Calculated properties

Q: What does r2SCAN meta-GGA give for V3Si on SiGe(110)?
A: The γ_int is 0.87 J m⁻².

Q: What does r2SCAN meta-GGA give for TiSi2 on top of AlN (000-1)?
A: The γ_int is 2.45 J m⁻².

Task: estimate the r2SCAN meta-GGA result for Ni2Ga3 on top of Si (001).
Answer: γ_int 0.88 J m⁻²

Task: estimate the r2SCAN meta-GGA result for Ca on top of AlN (0001).
Answer: γ_int 1.22 J m⁻²

Q: What does r2SCAN meta-GGA give for Hf5Ge3 on top of AlN (000-1)?
A: The γ_int is 2.17 J m⁻².

Task: estimate the r2SCAN meta-GGA result for HfSn on top of GaAs (001).
Answer: γ_int 0.26 J m⁻²

Q: What does r2SCAN meta-GGA give for InP3 on top of SiGe (110)?
A: The γ_int is 0.61 J m⁻².

Task: estimate the r2SCAN meta-GGA result for VSi2 on AlGaAs2(001).
Answer: γ_int 1.68 J m⁻²